Compound, Symmetry, Functional, Formation energy from the elements [eV/atom]
orthorhombic BaCaAg₃, No. 63, r²SCAN, -0.28
rhombohedral La₈SnBi₃Te₄, No. 166, r2SCAN+rVV10, -1.56
monoclinic Na₂Mn(PO₄)F, No. 14, r2SCAN+U, -2.60
monoclinic Mg₅Ag₂, No. 15, r²SCAN, -0.11
tetragonal CoIn₂Te₄, No. 121, r2SCAN+rVV10, -0.30
C9H19BN4O5, Cc, r2SCAN+rVV10, -0.37
trigonal MnCm₆Si₂S₁₄, No. 143, r²SCAN, -1.82
LaMgAu4Sn2, R-3m, r²SCAN, -0.55
monoclinic CoPdBr₄, No. 15, r2SCAN+U+rVV10, -0.50
orthorhombic LiMg₂ReN₄, No. 31, r²SCAN, -0.83
K2DyBiTe4, P2/m, r2SCAN+rVV10, -1.19
monoclinic TiPd₈Cu₂, No. 12, r²SCAN, -0.30
triclinic C₄H₆N₂O₆, No. 2, r2SCAN+rVV10, -0.80
Fe3Rh4Al, Pmmm, r²SCAN, -0.46
NH4PH2Se2, Cmme, r2SCAN+rVV10, -0.27
Ca6Rh2Ag, Immm, r²SCAN, -0.30
tetragonal Y₅Ru₄Sn, No. 123, r²SCAN, -0.41
trigonal AlPaTiO₆, No. 163, r²SCAN, -3.51
GdVOSe2, C2/m, r²SCAN, -2.13
tetragonal Zr₂Cu₂Si₂AsP, No. 99, r²SCAN, -0.73
monoclinic BaPt₂Sb₂, No. 12, r²SCAN, -0.90
tetragonal tungsten bronze Ba₃TiTa₄O₁₅, No. 127, r²SCAN, -3.30
cubic MgRhCuZn, No. 216, r²SCAN, -0.31
triclinic FeCr₂TiO₆, No. 1, r2SCAN+U, -2.46
monoclinic CeCr₄Am₃O₁₂, No. 6, r2SCAN+U, -2.97
tetragonal SrSc₂Pt₃, No. 123, r²SCAN, -1.15
rhombohedral Pr₃NdZr₄O₁₄, No. 166, r²SCAN, -3.73
tetragonal GdFe₂GeP, No. 107, r²SCAN, -0.64
monoclinic La₃Zn₂Si₄, No. 12, r²SCAN, -0.77
monoclinic YAg₂Au₈, No. 12, r²SCAN, -0.30
tetragonal Ti₄NbGa₃, No. 139, r²SCAN, -0.45
orthorhombic SrRh₆Sn₆, No. 71, r²SCAN, -0.52